Calculated properties

1. InPd$_{3}$ (#221): r²SCAN real permittivity ε′ at 633 nm -13, imaginary part of the dielectric function at 633 nm 28